Compound  Symmetry  Case  Theory  Remark  Relaxed work of separation (both faces together, in the 1×1 cell) [J/m²]  Rigid work of separation (both faces together, unrelaxed) [J/m²]  Peak traction (in rigid separation, estimated at PBEsol's peak opening) [GPa]
cobalt  Fm-3m  mode I cleavage on (111), cut between atomic planes 2.00 Å apart  RPBE on rescaled PBEsol geometries  not checked against measurements  3.70  3.80  28.6